Computed values

methylated amorphous SiO2 (a model of SiOCH), with 2.8 Si-CH3 and 1.4 OH per nm², bis(tert-butylimido)bis(dimethylamido)molybdenum adsorbed, 1.45 nm² cell / r2SCAN+rVV10 (remark: one patch of a glass that a learned potential made; the slab may have a lower form) / Δμ per cell on adsorption (positive for positive end outward) 0.42 e Å / zero-point vibrational energy correction to E_ads 0.06 eV / entropy change on adsorption (harmonic approximation, 250 °C, 1 bar) -235 J/(mol K)
W(110) (clean surface), phenol adsorbed, A = 1.13 nm² per cell / r2SCAN+rVV10 / Δμ per cell on adsorption (positive for positive end outward) 0.63 e Å / adsorbate-induced work function shift -1.02 eV / zero-point vibrational energy correction to E_ads -0.11 eV / entropy change on adsorption (harmonic approximation, 250 °C, 1 bar) -207 J/(mol K)
a-Si3N4 with 4.3 NH2/nm² and 4.3 NH/nm², thiophene adsorbed, A = 1.16 nm² per cell / r2SCAN+rVV10 (remark: one patch of a glass that a learned potential made; the slab has a lower form) / Δμ per cell on adsorption (positive for positive end outward) -0.04 e Å / zero-point vibrational energy correction to E_ads 0.02 eV / entropy change on adsorption (harmonic approximation, 250 °C, 1 bar) -143 J/(mol K)